Computed values

Compound	System	Method	Remark	E_elec(products) − E_elec(reactants) [eV]	Reaction free energy ΔG(T = 200 °C, p_i = 1 bar for each gas) [eV]	Reaction free energy ΔG(T = 300 °C, p_i = 1 bar for each gas) [eV]	Reaction free energy ΔG(T = 400 °C, p_i = 1 bar for each gas) [eV]
reaction Rh(MeCp)(chd)(g) + 1/4 CH3CH2OH(g) → Rh(s) + C6H6(g) + 1/4 CH2CO(g) + 3 C2H2(g) + 2 H2(g)	chd: 1,3-cyclohexadiene	r2SCAN+rVV10//rev-vdW-DF2	this method missed its lab check, putting depositions too far uphill	7.93	3.61	2.85	2.10
reaction RuH2(PF3)4(g) + 1/2 O2(g) → Ru(s) + 4 PF3(g) + H2O(g)	-	RPBE//rev-vdW-DF2	this method missed its lab check, putting depositions too far uphill	-0.70	-3.43	-3.98	-4.51
overall ALD reaction Mo(C6H6)2(g) + 12 HCOOH(g) → Mo(s) + 24 CO(g) + 18 H2(g)	-	optB88-vdW//rev-vdW-DF2	this method missed its lab check, putting depositions too far uphill	26.14	1.87	-2.20	-6.29
reaction Ir(EtCp)(CO)2(g) → Ir(s) + 19/20 cyclo[C(CHCH3)CHCHCHCH](g) + 2 CO(g) + 7/20 CH4(g)	-	RPBE//rev-vdW-DF2	this method missed its lab check, putting depositions too far uphill	1.84	-0.01	-0.36	-0.70
the reaction 2 Rh(Me-amd)(CO)2(g) + 9 AlH3(N(CH3)3)(g) → Rh2Al9(s) + 2 CH3NC(CH3)NCH2(g) + 9 N(CH3)3(g) + 4 CO(g) + 29/2 H2(g)	Me-amd: N,N'-dimethylacetamidinate	RPBE//rev-vdW-DF2	this method missed its lab check, putting depositions too far uphill	-2.45	-14.35	-16.60	-18.86